{"formula": "BiSbSeTe₂", "sg": "R3m, no. 160", "case": "two-dimensional (2D) nanosheet, 1L", "xc": "PBE+D3(BJ)", "cleavage energy [J m⁻²]": 0.47}
{"formula": "rock-salt TiN", "sg": "Fm-3m", "case": "(001) surface, 14.6 Å film", "xc": "MEAM (force field)", "E_surf [J m⁻²]": 1.30}
{"formula": "B₂NP", "sg": "R3m, no. 160", "case": "(112̄0) surface plane, film thickness 10.2 Å", "xc": "GGA-PBEsol", "remark": "doubtful: it includes the strain energy of another functional's geometry", "E_surf [J m⁻²]": 0.62}
{"formula": "Pd2In2Bi", "sg": "P3m1", "case": "Pb substituting for In (site 4 of 4), 8.33% Pb", "xc": "GGA-PBE", "density of states N(E) averaged over approximately EF ± 0.4 eV [states/eV per atom]": 0.432}